Calculated properties

monoclinic soda ash, B on the C site, 25% B
functional: PBEsol
remark: doubtful: the moment doesn't fit the electron count, so bands are partly filled on this k-mesh
calculated largest energy gap near the Fermi level: 3.759 eV
calculated highest occupied to lowest unoccupied eigenvalue gap: 0.000 eV